DFT results

We ran an NMR calculation (GIPAW in r2SCAN-L, calibrated on measured shifts) on CsGaO2 (I-42d) (element: Ga) and found that its mean ⁷¹Ga isotropic chemical shift δ_iso is 194 ppm.